{"compound": "CdHgMg2S5Zn", "space_group": "Cm", "method": "r2SCAN+D3(BJ)-ATM", "mean electronic relative permittivity": 5.127, "long-wavelength refractive index (mean over directions)": 2.264}
{"compound": "In2O5SeSr3", "space_group": "P4/mmm", "method": "DFT-PBEsol", "remark": "doubtful", "mean electronic relative permittivity": 5.100, "long-wavelength refractive index (mean over directions)": 2.258}
{"compound": "AgF2Na", "space_group": "C2/m", "method": "DFT-PBEsol", "mean electronic relative permittivity": 3.258, "long-wavelength refractive index (mean over directions)": 1.805}
{"compound": "CsAuO2", "space_group": "C2/m", "method": "DFT-PBEsol", "remark": "doubtful", "mean electronic relative permittivity": 4.601, "long-wavelength refractive index (mean over directions)": 2.145}
{"compound": "F6Fr3Sc", "space_group": "I4/m", "method": "DFT-r2SCAN", "mean electronic relative permittivity": 2.366, "long-wavelength refractive index (mean over directions)": 1.538, "birefringence (extraordinary less ordinary index)": 0.008}
{"compound": "α-PbO2-type stannic oxide", "space_group": "Pbcn", "method": "DFT-r2SCAN", "mean electronic relative permittivity": 4.209, "long-wavelength refractive index (mean over directions)": 2.052, "measured": "SnO2 (P42/mnm): refractive index 2.09 (at 589 nm); SnO2 (rutile, P42/mnm): electronic permittivity 3.9"}
{"compound": "BrF2Na", "space_group": "P63/mmc", "system": "P = 16 GPa", "method": "HLE16", "mean electronic relative permittivity": 2.329, "long-wavelength refractive index (mean over directions)": 1.526}
{"compound": "KNa2OPS3", "space_group": "Cm", "method": "r2SCAN+D3(BJ)-ATM", "mean electronic relative permittivity": 3.207, "long-wavelength refractive index (mean over directions)": 1.791}